DFT results

Calculations on RbPtO6Br [P312, no. 149] (using the RbPtO6I cell parameters) with GGA-PBEsol yield a wavenumber of the lowest-lying optical phonon at the Brillouin zone centre (negative if imaginary) of 60.36 1/cm.
Calculations on rock-salt cesium iodide with r²SCAN yield a ν_VRH of 0.303, a vL (polycrystal) of 2.053 km s⁻¹, a polycrystalline transverse sound velocity of 1.091 km s⁻¹ and a ΘD (elastic) of 93.15 K. In the lab, CsI (CsCl structure, Pm-3m) shows a transverse speed of sound of 1.267 km/s (polycrystal, derived from elastic constants and density, VRH average). In the lab, CsI (CsCl type, Pm-3m) shows a Poisson's ratio of 0.26 and a longitudinal speed of sound of 2.225 km/s (286 K, Hill average from single-crystal constants, ultrasonic pulse). In the lab, CsI (Pm-3m) shows a Debye temperature of 114 K (from elastic constants).
Calculations on In3Al3NP5 [P3m1, no. 156] with AM05 (remark: doubtful: it includes the strain energy of another functional's geometry) yield a formation energy per atom of -0.25 eV/atom.
With HSE, we obtain for wolframite-type ScTaO4 [P2/c] (+2% uniaxial strain along [100], other dimensions held) a calculated Eg of 5.68 eV.